gas-phase dissociative ionization e⁻ + TaCl2(NMe2) → TaCl2 + NMe2⁺ + 2 e⁻ by r2SCAN-D4//ωB97X-D3(BJ) (remark: not checked against measurements; a ground state's spin is unsure; the ion is taken intact, though it has a lower isomer) -> thermochemical threshold energy at 0 K 12.52 eV
MgF⁺ + OH + 2e⁻ channel in electron ionization of gas-phase MgF(OH) by ωB97M-V//ωB97X-D3(BJ) (remark: not checked against measurements) -> thermochemical threshold energy at 0 K 12.42 eV
polar-face SiO2/4H-SiC interface model 3, O atom (bonded to 2 Si at 1.61 to 1.66 Å with an angle of 145°; 3.6 Å from the defect's centre; 1.6 Å into the amorphous SiO2 from the interface at the C face (000-1) of 4H-SiC) at interstitial C (charge 0; 0.4 Å into the amorphous SiO2 from the interface at the C face (000-1) of 4H-SiC) in a stack by r2SCAN ΔSCF on HSE06 geometries (remark: atoms' shifts narrowly missed their lab check; one small model of the interface; a lower structure may be missing) -> core-level O 1s binding-energy shift (relative to the mean line inside the amorphous SiO2 without the defect) -1.26 eV
non-crystalline Si2N2O with functional groups at areal densities of 1.7 nm⁻² (NH2), 3.4 nm⁻² (OH) and 3.4 nm⁻² (NH), etch step (*NH)(*O)SiF2 + HF(g) + H2O(g) → (*O)SiF3···*NH2 + H2O(g) (HF adding across the Si-N back bond, with H2O as the proton's relay; once the site has reacted with 1 HF), initial-state bond distances at the Si site: 1.58 and 1.60 Å to F, 1.62 Å to O, 1.68 Å to N, surface cell of 1.18 nm² by r2SCAN+rVV10 (remark: one patch of a glass that a learned potential made; one site of one small amorphous model; the surface is metastable, as it has a lower form) -> highest occupied level of the slab (before the step, relative to vacuum) -5.50 eV, lowest unoccupied level of the slab (before the step, relative to vacuum) -1.10 eV, change in the cell's outward dipole (at the transition state, from the surface before the step) -0.11 e Å, Hirshfeld charge of the reacting Si atom (at the transition state) 0.53 e